Calculated properties

Task: estimate the r2SCAN+rVV10 result for CsAu3Tl2P2 (R-3m).
Answer: B$_0$ 35 GPa

Q: What does r²SCAN give for LaSb2 (Cmce)?
A: The B$_0$ is 55 GPa.

Task: estimate the r2SCAN+rVV10 result for Hg$_3$Cs$_2$Te$_4$ (Ibam, No. 72).
Answer: B$_0$ 21 GPa

Task: estimate the GGA-PBE result for CoZr$_3$ (Cmcm, No. 63).
Answer: B$_0$ 102 GPa

Task: estimate the r2SCAN+rVV10 result for Ag2BaGeTe4 (I222).
Answer: B$_0$ 30 GPa

Q: What does r²SCAN give for 1144-type Fe$_4$CaCsAs$_4$?
A: The B$_0$ is 47 GPa.

Q: What does r²SCAN give for TlGd$_2$ (P6$_3$/mmc, No. 194)?
A: The B$_0$ is 54 GPa.

Q: What does r2SCAN+rVV10 give for SnIr2S3 (P21)?
A: The B$_0$ is 164 GPa.